When the 121Sb Mössbauer effect in BaCo2SbF8 (space group P-1) is calculated with DFT (r2SCAN), the isomer shift against InSb (Sb) is -12.60 mm/s, the quadrupole coupling (Sb) is 2.88 mm/s, the field gradient Vzz (Sb) is -6.57 ×10²¹ V/m² and the field gradient's asymmetry (Sb) is 0.48. When AlP3O9 (space group Cc) is calculated with DFT (r2SCAN), the nearest neighbours (P–O) is 1.48 Å and the nearest neighbours (Al–O) is 1.86 Å. We ran r2SCAN shifted to the HSE06 gap on Sr3Sc2TeO9 (space group P-3m1) and found that its onset of direct absorption at 1 per μm is 5.47 eV, its theoretical onset above band gap is 0.39 eV, its onset of direct absorption at 10 per μm is 6.09 eV, its direct absorption at 589 nm is 0.00 per μm and its efficiency of an ideal solar cell 0.5 μm thick by direct absorption is 0.0 %. We ran r2SCAN+rVV10 on C8H20N14Ni (space group P-1) and found that its energy of formation is -0.1 eV/atom. We ran r2SCAN+rVV10 on C16H18N4O4 (space group P-1) and found that its mean Bader basin volume (C) is 8.9 Å³, its mean Bader basin volume (H) is 5.7 Å³, its mean Bader basin volume (O) is 17.7 Å³ and its mean Bader basin volume (N) is 13.6 Å³. We ran DFT (r2SCAN) on Ba5Ga2 (space group Ibam) and found that its magnetisation is 0.001 T and its spin polarisation at Fermi level is 81 %. When BaYbCo4O7 (space group Cc) is calculated with r2SCAN+U, the hole mass (along b) is 3.7 m_e, the hole mass (at 8° from a) is 5.3 m_e and the hole mass (at 8° from the normal to the ab plane) is 20 m_e. We ran DFT (r2SCAN) on Cu10ZnAl6 (space group P-31m) and found that its quadrupole coupling size (Al) is 4.66 MHz and its highest NQR line (Al) is 1.30 MHz. We ran DFT (r2SCAN) on NiRuCuSi (space group F-43m) and found that its shear modulus is 81.0 GPa, its Young's modulus is 218 GPa, its Poisson ratio is 0.35, its density is 8.96 g/cm³, its hydrostatic bulk modulus is 240 GPa and its universal anisotropy index is 0.63. We ran DFT (r2SCAN) on Mg2AuIn2 (space group I4/mmm) and found that its energy of formation is -0.3 eV/atom. When Sc3NiIn (space group P63/mmc) is calculated with DFT (r2SCAN), the electrons per atom (filled shells, In 5p) is 2.9 and the band centre from the Fermi level (filled shells, In 5p) is -1.82 eV. We ran DFT (r2SCAN) on Fe3IrPt6 (space group P21/m) and found that its energy of formation is -0.2 eV/atom. We ran DFT (r2SCAN) on Pd2ZnSi (space group Cmcm) and found that its colour CIELAB (L*) is 80, its colour CIELAB (a*) is -2, its colour CIELAB (b*) is 5 and its colour CIELAB (C*) is 6. When Ta2Ni2Pt (space group P4/mbm) is calculated with DFT (r2SCAN), the nearest neighbours (Ni–Ni) is 2.37 Å, the nearest neighbours (Ta–Ni) is 2.48 Å and the nearest neighbours (Ni–Pt) is 2.61 Å. When Ti3MnN (space group Cmcm) is calculated with DFT (r2SCAN), the nearest neighbours (Ti–N) is 2.06 Å and the nearest neighbours (Ti–Mn) is 2.68 Å. We ran DFT (r2SCAN) on ScCoPdIn (space group F-43m) and found that its colour CIELAB (L*) is 76, its colour CIELAB (a*) is -4, its colour CIELAB (b*) is 10 and its colour CIELAB (C*) is 11.